* Br1 Cl1 Mg1 O2 Sr2 (space group I4mm): PBEsol Debye temperature from elastic constants 347.7 K
* La1 Mg1 Y1 (space group Cmcm): PBEsol E_form -0.05 eV per atom